| Formula | System | Method | Remark | Result |
|---|---|---|---|---|
| (-111)-oriented monoclinic HfO2 after surface hydroxylation (2.3 × 10¹⁴ terminal and 2.3 × 10¹⁴ bridging OH groups/cm²) | surface O atom (bonded to 3 Hf, and to Si of the adsorbate; 1.0 Å below the adsorbate-free surface's top heavy atom) beside intact adsorbed SiH3Cl, surface coverage 0.76 nm⁻² | HSE06 ΔSCF on r²SCAN+rVV10 geometries | its lab check passed, but had no case like this; partly dissociated, with a bond stretched by over 18%; at best metastable, as a reacted form is lower | core-level O 1s binding energy (from the vacuum level of the adsorbate-free surface, calibrated to one measured line) 536.26 eV; core-level O 1s binding-energy shift (relative to the substrate's own line) 1.07 eV |
| Al2O3(0001) (α phase, clean surface) | surface O atom (bonded to 3 Al, and to Ti of the adsorbate; 0.1 Å below the adsorbate-free surface's top heavy atom; O-Al 1.79 to 1.99 Å, O-adsorbate Ti 2.19 Å) beside intact adsorbed TiBr4, surface coverage 0.73 nm⁻² | r²SCAN ΔSCF on r²SCAN+rVV10 geometries | its lab check passed, but had no case like this; partly dissociated, with a bond stretched by over 18% | core-level O 1s binding energy (from the vacuum level of the adsorbate-free surface, calibrated to one measured line) 536.02 eV; core-level O 1s binding-energy shift (relative to the substrate's own line) 0.68 eV; initial-state part of the O 1s shift (relative to the substrate's own line) 0.98 eV; final-state (screening) part of the O 1s shift (relative to the substrate's own line) -0.30 eV |
| bare (010)-oriented β-Ga2O3 surface | surface O atom (bonded to 2 Ga, and to Hf of the adsorbate; 0.1 Å below the adsorbate-free surface's top heavy atom) beside the adsorbed product of the step Hf(NMe2)4 → Hf(NMe2)3* + NMe2*, surface coverage 0.73 nm⁻² | HSE06 ΔSCF on r²SCAN+rVV10 geometries | its lab check passed, but had no case like this; the surface is metastable, as it has a lower form; the product may have lower forms | core-level O 1s binding energy (from the vacuum level of the adsorbate-free surface, calibrated to one measured line) 536.82 eV; core-level O 1s binding-energy shift (relative to the substrate's own line) 0.53 eV |
| fluorinated w-ZnO(10-10), 11.9 F nm⁻² | surface O atom (bonded to 3 Zn; 2.7 Å below the adsorbate-free surface's top heavy atom) beside reacted GaMe3 (split into C2H6Ga (on F and O) and CH3 (on Zn)), surface coverage 0.75 nm⁻² | r²SCAN ΔSCF on r²SCAN+rVV10 geometries | its lab check passed, but had no case like this; the surface is metastable, as it has a lower form; other products may be lower | core-level O 1s binding energy (from the vacuum level of the adsorbate-free surface, calibrated to one measured line) 536.15 eV; core-level O 1s binding-energy shift (relative to the substrate's own line) -1.02 eV; initial-state part of the O 1s shift (relative to the substrate's own line) -1.21 eV; final-state (screening) part of the O 1s shift (relative to the substrate's own line) 0.19 eV |
| Si0.5Ge0.5(100) with OH and H coadsorbed at the Si and Ge sites, respectively, of every dimer, on alternate sides of the row | surface O atom (bonded to Si, and to Hf of the adsorbate; level with the adsorbate-free surface's top heavy atom) beside reacted Hf(NMe2)4 (turned into C8H25HfN4 (with H from the slab, on O)), surface coverage 0.82 nm⁻² | HSE06 ΔSCF on r²SCAN+rVV10 geometries | its lab check passed, but had no case like this; one random arrangement of the alloy; other products may be lower | core-level O 1s binding energy (from the vacuum level of the adsorbate-free surface, calibrated to one measured line) 534.78 eV |
| Si(100)-(2×1), with one NH2 and one H on each dimer, and every NH2 on the same side of the row | O atom (in C5H2F6O2; bonded to C, and to Si of the surface; accepting an H bond from O) of reacted hexafluoroacetylacetone (enol) (inserted into a surface Si-Si bond), coverage 0.85 per nm² | r²SCAN ΔSCF on r²SCAN+rVV10 geometries | its lab check passed, but had no case like this; other products may be lower | core-level O 1s binding energy (from the vacuum level of the adsorbate-free surface, calibrated to one measured line) 536.41 eV |
| OH-terminated m-ZrO2(-111) (4.5 bridging OH nm⁻²) | surface O atom (bonded to 3 Zr, and to Hf of the adsorbate; 0.6 Å below the adsorbate-free surface's top heavy atom) beside intact adsorbed HfBr4, surface coverage 0.75 nm⁻² | HSE06 ΔSCF on r²SCAN+rVV10 geometries | its lab check passed, but had no case like this; a bond of the surface opens | core-level O 1s binding energy (from the vacuum level of the adsorbate-free surface, calibrated to one measured line) 534.99 eV; core-level O 1s binding-energy shift (relative to the substrate's own line) 0.36 eV |
| (101) surface of α-cristobalite SiO2 with a single-silanol density of 4.9 nm⁻² | surface O atom (bonded to Si, and to Ni of the adsorbate; 0.2 Å below the adsorbate-free surface's top heavy atom) beside the adsorbed product of the step O-H* + Ni(acac)2 → O-Ni(acac)* + Hacac, surface coverage 0.61 nm⁻² | r²SCAN ΔSCF on r²SCAN+rVV10 geometries | its lab check passed, but had no case like this; the product may have lower forms | core-level O 1s binding energy (from the vacuum level of the adsorbate-free surface, calibrated to one measured line) 535.94 eV; core-level O 1s binding-energy shift (relative to the substrate's own line) -2.04 eV; initial-state part of the O 1s shift (relative to the substrate's own line) -1.35 eV; final-state (screening) part of the O 1s shift (relative to the substrate's own line) -0.69 eV |
| bare (0001)-oriented β-Si3N4 surface | O atom (bonded to C and Al, and to Si of the surface) of intact adsorbed AlMe2(OiPr), surface coverage 0.67 nm⁻² | HSE06 ΔSCF on r²SCAN+rVV10 geometries | its lab check passed, but had no case like this; the surface is metastable, as it has a lower form; at best metastable, as a reacted form is lower | core-level O 1s binding energy (from the vacuum level of the adsorbate-free surface, calibrated to one measured line) 539.13 eV |
| pristine molybdenum (110) substrate | O atom (bonded to C and Hf) of intact adsorbed Hf(OiPr)4, surface coverage 0.65 nm⁻² | RPBE ΔSCF on r²SCAN+rVV10 geometries | its lab check passed, but had no case like this; a charge-transfer final state, so the main line may lie higher | core-level O 1s binding energy (from the Fermi level, calibrated to one measured line) 531.33 eV |
| hydroxylated anatase TiO2(001) surface (4.7 terminal OH/nm²) | O atom (bonded to H and C; accepting an H bond from O, donating 2 H bonds to O) of intact adsorbed acetylacetone (enol), surface coverage 0.78 nm⁻² | PBEsol ΔSCF on r²SCAN+rVV10 geometries | the real surface's full reconstruction is left out | core-level O 1s binding energy (from the vacuum level of the adsorbate-free surface, calibrated to one measured line) 538.98 eV; core-level O 1s binding-energy shift (relative to the substrate's own line) 3.29 eV |
| bare hexagonal La2O3(0001) | O atom (in C5H7O2; bonded to C, and to 3 La of the surface) of reacted acetylacetone (enol) (split into C5H7O2 (on La) and H (on O)), coverage 0.83 per nm² | HSE06 ΔSCF on r²SCAN+rVV10 geometries | its lab check passed, but had no case like this; other products may be lower; a little less sure, as it converged slowly | core-level O 1s binding energy (from the vacuum level of the adsorbate-free surface, calibrated to one measured line) 536.11 eV |
| surface-hydroxylated bixbyite-structured In2O3(111) bearing 3.4 bridge-bonded OH per nm² | O atom (in C5H7O2; bonded to C, and to In of the surface; one of 2 alike) of reacted acetylacetone (enol) (split into C5H7O2 (on In) and H (on O)), surface coverage 0.56 nm⁻² | HSE06 ΔSCF on r²SCAN+rVV10 geometries | other products may be lower | core-level O 1s binding energy (from the vacuum level of the adsorbate-free surface, calibrated to one measured line) 535.81 eV; core-level O 1s binding-energy shift (relative to the substrate's own line) 1.99 eV |
| bare Ge(100), with buckled dimers (p(2×2)) | O atom (in OH; bonded to H, and to Ge of the surface) of the adsorbed product of the step H2O → OH* + H* (H2O dissociates at a bond to H), coverage 0.78 per nm² | HSE06 ΔSCF on r²SCAN+rVV10 geometries | the product may have lower forms | core-level O 1s binding energy (from the vacuum level of the adsorbate-free surface, calibrated to one measured line) 536.00 eV |
| clean (010) face of orthorhombic NiSi (Pnma, shortest axis b) | O atom (bonded to C and Ti, and to Si of the surface; one of 3 alike) of intact adsorbed Ti(OMe)4, surface coverage 0.89 nm⁻² | RPBE ΔSCF on r²SCAN+rVV10 geometries | its lab check passed, but had no case like this; the thin slab distorts; the surface is metastable, as it has a lower form; partly dissociated, with a bond stretched by over 18% | core-level O 1s binding energy (from the Fermi level, calibrated to one measured line) 532.70 eV |